hydroxylated α-cristobalite SiO₂(101) (single silanols, 4.9 OH/nm²), reaction O-BCl(OH)* + H2O → O-B(OH)2* + HCl (co-reactant's ligand exchange; following O-H* + BCl3 → O-BCl2* + HCl and then O-BCl2* + H2O → O-BCl(OH)* + HCl; the grafted B is bonded to one O of the surface), 1.63 nm² cell; HSE06-D3(BJ)//r²SCAN+rVV10 with a CCSD(T) cluster correction (remark: r2SCAN+rVV10 missed its lab check on barriers); E(TS) − E(adsorbed reactants) 0.74 eV; energy of the activated complex with the isolated reactants taken as zero 0.00 eV; activation barrier for the reverse reaction, starting from the adsorbed products 0.75 eV; overall activation energy (maximum energy increase from any state to any later state, including desorption) 0.74 eV
otherwise Cl-covered Ge(001)-2×1, reaction NH3(g) → NH2* + H* (dissociative adsorption) at the two atoms of one dimer (bare Ge and bare Ge), 2.56 nm² cell; RPBE//r²SCAN+rVV10 (remark: r2SCAN+rVV10 missed its lab check on barriers); surface reaction barrier from the adsorbed reactant, E_act 1.83 eV; ΔE‡ measured from the infinitely separated reactants 0.56 eV; Ea,rev 1.06 eV
otherwise H-covered AlN(0001)-2×2 with N adatoms, reaction SiH3* + H* → SiH4(g) (recombinative desorption) at an adatom and the nearest rest atom (N-SiH3 and Al-H), 1.00 nm² cell; HSE06-D3(BJ)//r²SCAN+rVV10 (remark: r2SCAN+rVV10 missed its lab check on barriers); forward activation energy 2.93 eV; Ea,rev (from adsorbed products) 0.03 eV; overall activation energy, largest rise from any state to a later one, with desorption included 3.60 eV
β-Si3N4(0001) with 6.0 NH2 and 6.0 NH per nm², etch step (*N)2(*NH)SiF + HF(g) + H2O(g) → (*N)2SiF2···*NH2 + H2O(g) (HF adding across the Si-N back bond (to *NH), with H2O as the proton's relay), 1.50 nm² cell; rev-vdW-DF2//r²SCAN+rVV10 (remark: r2SCAN+rVV10 missed its lab check on barriers; a lower path may exist); forward activation barrier starting from the adsorbed reactant 1.42 eV; relative energy of the transition state, with the separated reactants as zero 0.14 eV; reverse activation energy from an intermediate 0.92 eV; overall energy barrier, desorption included (largest energy rise from any state to any later state) 1.47 eV
bare InP(110) surface, etch step (*Cl)(*PCl)InCl2 → the surface without it + InCl3(g) (InCl3 leaving; once the site has reacted with 3 Cl2), 1.47 nm² cell; rev-vdW-DF2//r²SCAN+rVV10 (remark: not checked against measurements; a lower path may exist; it's only for a move to another site; the saddle may be that of another motion); barrier height 0.50 eV; reverse activation barrier relative to the adsorbed products 0.50 eV; overall energy barrier, desorption included (largest energy rise from any state to any later state) 1.43 eV
bare TiN(100) surface, reaction InMe3 → InMe2* + Me* (dissociative adsorption), 1.16 nm² cell; rev-vdW-DF2//r²SCAN+rVV10 (remark: r2SCAN+rVV10 missed its lab check on barriers; a structure isn't fully relaxed); surface reaction barrier from the adsorbed reactant, E_act 0.63 eV; ΔE‡ measured from the infinitely separated reactants -0.50 eV; Ea,rev 0.06 eV; overall kinetic barrier (largest cumulative energy climb between any state and a later one) 0.63 eV
H/Si(001)-(2×1) with unrebonded SB-type steps, reaction SnH4(g) + H* → SnH3* + H2(g) (exchange with a surface group; the molecule's Sn atom gives one of its own H atoms to the leaving group, and takes the surface's) at a surface Si atom at a step's edge, 4.73 nm² cell; ωB97M-V//r²SCAN+rVV10 (remark: not checked against measurements); surface reaction barrier from the adsorbed reactant, E_act 2.25 eV; ΔE‡ measured from the infinitely separated reactants 1.94 eV; Ea,rev (from adsorbed products) 2.33 eV; overall activation energy, largest rise from any state to a later one, with desorption included 2.25 eV
Ta(110) at a terrace loading of 0.8 F/nm², etch step *TaF4 + *F → TaF5(g) (the Ta is an adatom, and takes F from the terrace), 1.23 nm² cell; r²SCAN+rVV10 (remark: not checked against measurements; a higher saddle may lie on the way; other bonds change too); barrier height 1.16 eV; reverse activation barrier relative to the adsorbed products 0.77 eV; overall energy barrier, desorption included (largest energy rise from any state to any later state) 3.65 eV
SnO₂ with an amorphous structure, reaction Sn-O + H2O → Sn-OH + H-O of one molecule with one Sn-O bond, at one 1.93 Å bond picked for a low transition state, with the attacked Sn bonded to 5 O, and the leaving O to 2 Sn at an angle of 128° to the bond; rev-vdW-DF2 on r²SCAN+rVV10 geometries (remark: barely checked against measurements; a learned potential made the glass; probably about 0.2 eV too low, to judge by coupled cluster on molecules; the search is unsure in glasses with a metal; next to no barrier is left with zero-point energy; the attacked bond doesn't fully break); ΔE‡ relative to the molecule's lowest minimum beside the bond 0.00 eV
hydrogen-passivated germanium (001) surface with 2×1 periodicity, reaction Ge2H6(g) + H* → GeH3* + GeH4(g) (exchange with a surface group; the molecule's Ge atom gives one of its own H atoms to the leaving group, and takes the surface's) at a surface Sn atom next to Ge, 2.56 nm² cell; rev-vdW-DF2//r²SCAN+rVV10 (remark: not checked against measurements; a lower path may exist); surface reaction barrier from the adsorbed reactant, E_act 1.42 eV; ΔE‡ measured from the infinitely separated reactants 1.11 eV; overall activation energy, largest rise from any state to a later one, with desorption included 1.42 eV
monoclinic-phase ZrO₂(1̄11) after fluorination, 18.0 F·nm⁻², etch step *ZrF4 + HCl(g) → *ZrF4-Cl + H (on 1 O), where Cl is shared with Zr (HCl splitting its H-Cl bond), at a site with one Zr that starts bonded to O at 1.97, O at 1.99, O at 2.24, F at 2.02, F at 2.07, F at 2.16 and F at 2.36 Å, 1.33 nm² cell; HSE06-D3(BJ)//r²SCAN+rVV10 (remark: not checked against measurements; a lower path may exist; the saddle may be that of another motion; the surface is metastable, as it has a lower form); E(TS) − E(adsorbed reactants) 1.49 eV; transition-state energy minus the sum of the isolated reactant energies 1.04 eV; Ea,overall (largest value of later-state energy minus earlier-state energy) 1.50 eV
bare In0.5Ga0.5As(110), etch step (*As)2(*Br)2InBr → the surface without it + InBr3(g) (InBr3 leaving; once the site has reacted with 3 Br2), 1.46 nm² cell; rev-vdW-DF2//r²SCAN+rVV10 (remark: not checked against measurements; the alloy is an ordered stand-in; the products lie above the transition state; the saddle covers only part of the step); barrier height 0.63 eV; overall energy barrier, desorption included (largest energy rise from any state to any later state) 1.11 eV
bare GaAs(110) surface, reaction GaCl3(g) → GaCl2* + Cl* (dissociative adsorption; GaCl2 goes to the As atom and Cl to the Ga atom) at two bonded surface atoms (bare Ga and bare As), 1.35 nm² cell; rev-vdW-DF2//r²SCAN+rVV10 (remark: r2SCAN+rVV10 missed its lab check on barriers); surface reaction barrier from the adsorbed reactant, E_act 0.73 eV; ΔE‡ measured from the infinitely separated reactants -1.27 eV; Ea,rev 0.29 eV
hydrogenated amorphous silicon carbonitride (SiCN:H) with 21% H (modelled as Si46N32C26H28), reaction Si-N + H2 → Si-H + H-N of one molecule with one Si-N bond, at the bond with the lowest transition state found; rev-vdW-DF2 on r²SCAN+rVV10 geometries (remark: barely checked against measurements; the glass is a bond-switching model; this glass's gap and easiest reactions may be those of defects; probably about 0.2 eV too low, to judge by coupled cluster on molecules); ΔE‡ relative to the molecule's lowest minimum beside the bond 0.87 eV
bare ZnS(110) (zinc-blende phase), etch step *ZnF + HF(g) → *ZnF-F + H (on 1 S) (HF splitting its H-F bond; once the site has reacted with 1 HF), 1.22 nm² cell; r²SCAN+rVV10 (remark: not checked against measurements; a barrierless path may exist; a higher saddle may lie on the way; the saddle covers only a later part of the step); forward activation barrier starting from the adsorbed reactant 1.20 eV; relative energy of the transition state, with the separated reactants as zero -0.12 eV; overall barrier height, max(Ej − Ei) for state j after state i 1.20 eV
HfF₄(1̄11), ligand transfer F* + Hacac → acac* + HF, which hands acac to a top Hf atom (originally bonded to 6 F), 1.78 nm² cell; HSE06-D3(BJ)//r²SCAN+rVV10 (remark: r2SCAN+rVV10 missed its lab check on barriers); forward activation barrier starting from the adsorbed reactant 0.94 eV; relative energy of the transition state, with the separated reactants as zero -0.65 eV; reverse activation barrier relative to the adsorbed products 0.60 eV
LiF(100), ligand transfer F* + WCl6 → Cl* + WFCl5, which hands Cl to a top Li atom (originally bonded to 5 F), 1.18 nm² cell; rev-vdW-DF2//r²SCAN+rVV10 (remark: r2SCAN+rVV10 missed its lab check on barriers; a higher saddle may lie on the way; a lower path may exist); forward activation barrier starting from the adsorbed reactant 1.28 eV; relative energy of the transition state, with the separated reactants as zero 0.94 eV; reverse activation barrier relative to the adsorbed products 1.19 eV; overall energy barrier, desorption included (largest energy rise from any state to any later state) 1.28 eV
rutile-TiO₂(110), adsorbate-free, reaction TiCl4 → TiCl3* + Cl* (dissociative adsorption), 1.15 nm² cell; r²SCAN+rVV10 (remark: this method missed its lab check on barriers; no saddle was found; sensitive to the slab's thickness; the barrier from the intact adsorbed state is unknown); barrier height with respect to the start of the path 0.00 eV
bare Co(0001), etch step CH3Cl(g) → CH3 (on 3 Co) + Cl (on 3 Co) (CH3Cl breaking its C-Cl bond), 0.84 nm² cell; rev-vdW-DF2//r²SCAN+rVV10 (remark: not checked against measurements; a higher saddle may lie on the way; the saddle covers only a later part of the step; the saddle may be that of another motion); reaction barrier with respect to the path's starting point 0.27 eV; relative energy of the transition state, with the separated reactants as zero -1.84 eV
adsorbate-free Ru(0001), reaction CCTBA → CO* + C11H10Co2O5* (dissociative adsorption), 1.01 nm² cell; r²SCAN+rVV10 (remark: this method missed its lab check on barriers; no saddle was found); barrier height with respect to the start of the path 0.00 eV
amorphous Al2SiO5, reaction Si-O + HCl → Si-Cl + H-O of one molecule with one Si-O bond, at the bond with the lowest transition state found; PBE0-D3(BJ) on r²SCAN+rVV10 geometries (remark: barely checked against measurements; a learned potential made the glass; probably about 0.2 eV too low, to judge by coupled cluster on molecules; the search is unsure in glasses with a metal; the molecule may have easier ways to react; the attacked bond doesn't fully break); ΔE‡ relative to the molecule's lowest minimum beside the bond 0.59 eV
amorphous Ta₂O₅ with 4.7 OH/nm², reaction O-Zr(NEtMe)3* + H2O → O-Zr(NEtMe)2(OH)* + HNEtMe (co-reactant's ligand exchange; following O-H* + Zr(NEtMe)4 → O-Zr(NEtMe)3* + HNEtMe; the grafted Zr is bonded to one O and one OH of the surface), 1.27 nm² cell; ωB97M-V//r²SCAN+rVV10 (remark: r2SCAN+rVV10 missed its lab check on barriers; a barrierless path may exist; a higher saddle may lie on the way; a lower path may exist; one patch of a glass that a learned potential made; other bonds change too; the saddle covers only a later part of the step); barrier height with respect to the start of the path 0.05 eV; ΔE‡ measured from the infinitely separated reactants -1.12 eV
adsorbate-free Al(111), reaction OMe* + H* → MeOH (ligand's removal by adsorbed hydrogen; following MeOH → OMe* + H*), 1.10 nm² cell; RPBE//r²SCAN+rVV10 (remark: not checked against measurements); forward activation energy 0.84 eV; Ea,rev (from adsorbed products) 0.70 eV
hydrogen-terminated diamond(100) (2×1), a single H on every dimer atom, etch step (*C)2(*CH)CH + H(g) → (*C)2CH2 + *CH• (H• breaking the C-C dimer bond), 1.01 nm² cell; RPBE//r²SCAN+rVV10 (remark: r2SCAN+rVV10 missed its lab check on barriers; semilocal DFT tends to lower or remove radicals' barriers); forward activation barrier starting from the adsorbed reactant 1.52 eV; relative energy of the transition state, with the separated reactants as zero 1.60 eV; reverse reaction barrier 2.00 eV; overall barrier height, max(Ej − Ei) for state j after state i 1.60 eV